| Compound | Space group | Functional | E_form [eV per atom] |
|---|---|---|---|
| Yb2CCl2 | P-3m1 | r²SCAN | -1.50 |
| Al3Sc4FeO12 | P-6m2 | r2SCAN+U | -3.43 |